DFT results

amorphous HfO2 surface bearing 6.7 OH groups per nm², chlorotrimethylsilane adsorbed, 1.19 nm² supercell | HSE06-D3(BJ)//r2SCAN+rVV10 (remark: not checked against measurements; one patch of a glass that a learned potential made) | molecular adsorption energy, E(surface + molecule) − E(surface) − E(molecule) -1.03 eV
Ru (0001), bare, tricarbonyl(trimethylenemethane)ruthenium adsorbed on a full inhibitor layer of benzotriazole (bound by benzotriazole → C6H5N3*; 1.9 per nm²), less one molecule per cell,, 1.57 nm² supercell | optB88-vdW//r2SCAN+rVV10 (remark: not checked against measurements) | molecular adsorption energy, E(surface + molecule) − E(surface) − E(molecule) -2.83 eV
Cu (111), bare, MoCl5 adsorbed, 0.88 nm² supercell | RPBE//r2SCAN+rVV10 (remark: not checked against measurements) | molecular adsorption energy, E(surface + molecule) − E(surface) − E(molecule) -0.83 eV
Mo (110), bare, tricarbonyl(cycloheptatriene)molybdenum adsorbed on a full inhibitor layer of aniline (bound by aniline → C6H6N* + ½ H2; 2.6 per nm²), less one molecule per cell,, 1.54 nm² supercell | optB88-vdW//r2SCAN+rVV10 (remark: not checked against measurements; the adsorbed molecule has taken so much charge that it has all but reacted) | molecular adsorption energy, E(surface + molecule) − E(surface) − E(molecule) -4.54 eV
m-ZrO2(-111) hydroxylated with 4.5 bridging OH nm⁻², bis(ethylcyclopentadienyl)ruthenium adsorbed on a full inhibitor layer of (dimethylamino)trimethylsilane (bound by SiMe3(NMe2) + H* → SiC3H9* + C2H7N; 3.0 per nm²), 1.33 nm² supercell | ωB97M-V//r2SCAN+rVV10 (remark: not checked against measurements) | molecular adsorption energy, E(surface + molecule) − E(surface) − E(molecule) -0.69 eV
TiN(111), with a full layer of O in the places of the next N, and H on one O in three, Mo(CO)6 adsorbed, 0.93 nm² cell | optB88-vdW//r2SCAN+rVV10 (remark: not checked against measurements) | molecular adsorption energy, E(surface + molecule) − E(surface) − E(molecule) -0.60 eV
Pt (111), bare, MoCl5 adsorbed on a full inhibitor layer of bis(dimethylamino)dimethylsilane (bound by SiMe2(NMe2)2 → SiC6H17N2* + ½ H2; 1.2 per nm²), less one molecule per cell,, 1.67 nm² supercell | optB88-vdW//r2SCAN+rVV10 (remark: not checked against measurements; its electronic state is in doubt) | molecular adsorption energy, E(surface + molecule) − E(surface) − E(molecule) -2.91 eV
amorphous SiO2 surface bearing 4.1 OH groups per nm², tricarbonyl(cycloheptatriene)molybdenum adsorbed on a full inhibitor layer of bis(dimethylamino)dimethylsilane (bound by SiMe2(NMe2)2 + H* → SiC4H12N* + C2H7N; 2.1 per nm²), 1.45 nm² supercell | ωB97M-V//r2SCAN+rVV10 (remark: not checked against measurements; one patch of a glass that a learned potential made; the slab has a lower form) | molecular adsorption energy, E(surface + molecule) − E(surface) − E(molecule) -0.92 eV
amorphous Al2O3 surface bearing 7.2 OH groups per nm², dicarbonyl(methylcyclopentadienyl)(nitrosyl)molybdenum adsorbed on a full inhibitor layer of (dimethylamino)trimethylsilane (bound by SiMe3(NMe2) + H* → SiC3H9* + C2H7N; 2.7 per nm²), less one molecule per cell,, 1.11 nm² supercell | ωB97M-V//r2SCAN+rVV10 (remark: not checked against measurements; one patch of a glass that a learned potential made; the slab has a lower form) | molecular adsorption energy, E(surface + molecule) − E(surface) − E(molecule) -1.07 eV
amorphous MoO3 with 4.1 OH/nm² (model of the native oxide on Mo), bis(acetylacetonato)dicarbonylruthenium adsorbed, 1.46 nm² supercell | r2SCAN+rVV10 (remark: not checked against measurements; one patch of a glass that a learned potential made) | molecular adsorption energy, E(surface + molecule) − E(surface) − E(molecule) -1.25 eV
amorphous Si3N4 with 4.3 NH2 and 4.3 NH per nm², tricarbonyl(trimethylenemethane)ruthenium adsorbed on a full inhibitor layer of acetic acid (bound by AcOH + NH2* → C2H3O2* + NH3; 4.3 per nm²), 1.16 nm² cell | ωB97M-V//r2SCAN+rVV10 (remark: not checked against measurements; one patch of a glass that a learned potential made; the slab has a lower form) | molecular adsorption energy, E(surface + molecule) − E(surface) − E(molecule) -0.73 eV
GaN(0001) with 0.75 ML OH + 0.25 ML H2O on the surface Ga atoms, (dimethylamino)trimethylsilane adsorbed, 1.05 nm² supercell | HSE06-D3(BJ)//r2SCAN+rVV10 (remark: not checked against measurements; the polar slab has an unscreened field; the slab has a lower form) | molecular adsorption energy, E(surface + molecule) − E(surface) − E(molecule) -0.67 eV
Cu2O(100) with 5.6×10¹⁴ cm⁻² bridging OH (copper native oxide model), MoOCl4 adsorbed, 1.43 nm² supercell | optB88-vdW//r2SCAN+rVV10 (remark: not checked against measurements; an electron probably moves on adsorption) | molecular adsorption energy, E(surface + molecule) − E(surface) − E(molecule) -2.34 eV
W (110), bare, dicarbonyl(methylcyclopentadienyl)(nitrosyl)molybdenum adsorbed on a full inhibitor layer of aniline (bound by aniline → C6H6N* + ½ H2; 2.0 per nm²), less one molecule per cell,, 1.48 nm² supercell | rev-vdW-DF2//r2SCAN+rVV10 (remark: not checked against measurements; the adsorbed molecule has taken so much charge that it has all but reacted) | molecular adsorption energy, E(surface + molecule) − E(surface) − E(molecule) -5.58 eV
OH-terminated a-WO3 (4.1 OH/nm²) as a model for tungsten native oxide, butylphosphonic acid adsorbed, 1.46 nm² supercell | HSE06-D3(BJ)//r2SCAN+rVV10 (remark: not checked against measurements; one patch of a glass that a learned potential made) | molecular adsorption energy, E(surface + molecule) − E(surface) − E(molecule) -1.62 eV
Co (0001), bare, HfCl4 adsorbed on a full inhibitor layer of aniline (bound by aniline → C6H6N* + ½ H2; 2.0 per nm²), less one molecule per cell,, 1.47 nm² supercell | rev-vdW-DF2//r2SCAN+rVV10 (remark: not checked against measurements) | molecular adsorption energy, E(surface + molecule) − E(surface) − E(molecule) -2.24 eV